First-principles data

GLLB-SC predicts that SiC3 [Imm2] (+1% uniaxial strain along [100]) has an electron effective mass of 0.57 mₑ.
GGA-PBEsol predicts that ordered Sc0.25In0.75N [Pm] has an electron effective mass of 0.14 mₑ.
GFN1-xTB (tight binding) predicts that brookite titanium dioxide [Pbca] (+1.6% biaxial strain in the (010) plane) (remark: doubtful) has an electron effective mass of 2.88 mₑ. Experiment gives unstrained TiO2 (anatase, I41/amd) an electron mass of 1 m_e (single crystal).
LAK predicts that a nanosheet of Pt3SSe5 has an electron effective mass of 0.32 mₑ.
GLLB-SC predicts that orthorhombic barium titanate (+3% uniaxial strain along [100]) has an electron effective mass of 1.10 mₑ. As measured, unstrained BaTiO3 (P4mm) has an electron mass of 6.5 m_e.
GGA-PBE predicts that Pb4SSe2Te [C2/m] (+2% uniaxial strain along [010]) (remark: doubtful: the gap is so narrow that the bands may be inverted) has an electron effective mass of 0.12 mₑ.
DFT-LDA predicts that vacancy-ordered double perovskite potassium hexabromoplatinate(IV) has an electron effective mass of 0.47 mₑ.
optB88-vdW predicts that LiPN2 [I-42d] (-0.5% biaxial strain in the (001) plane) has an electron effective mass of 0.45 mₑ.
PBE+D3(BJ) predicts that Sn3S5Se [P3m1] (+2% uniaxial strain along [11-20]) has an electron effective mass of 0.37 mₑ.
GGA-PBE predicts that cubic perovskite cesium lead bromide has an electron effective mass of 0.23 mₑ.
non-SCC DFTB+LJ (tight binding) gives hexagonal boron nitride (+3% biaxial strain in the (0001) plane) an electron effective mass of 0.64 mₑ.
revTPSS gives MnSiCO [Cm] (+1.5% biaxial strain in the (001) plane, other dimensions held) an electron effective mass of 1.16 mₑ.
PBE+D3(BJ) predicts that ZrPtS4 [P2/c] (at 2 GPa) has an electron effective mass of 1.04 mₑ.
GGA-PBE gives a sheet of InSe (+2.4% uniaxial strain in its plane, at right angles to a shortest lattice vector) an electron effective mass of 0.18 mₑ.
GGA-PBE gives GaIn2BP4 [Pm] (+4.5% shear strain between [010] and [001]) (remark: doubtful: the gap is so narrow that the bands may be inverted) an electron effective mass of 0.40 mₑ.
PBE+U predicts that HfGeO4 (hafnium germanate) [P-421m] has an electron effective mass of 0.39 mₑ.